Compound, Symmetry, Functional, Remark, Formation energy referenced to the Pnma phases of HgO and CdO [meV atom⁻¹]
CdHgO2, Pmmn, rev-vdW-DF2, doubtful: two programs disagree under rev-vdW-DF2, 60.83